Within r2SCAN, Bi at the Σ13 (510)[001] symmetric tilt grain boundary in bcc Mo (solute on the Mo site 1.6 Å away from the interface plane, boundary area of 0.76 nm² per solute atom) (remark: this method missed its lab check) is found to have an energy change on moving the solute from a substitutional site in bulk Mo to the segregation site of -0.67 eV.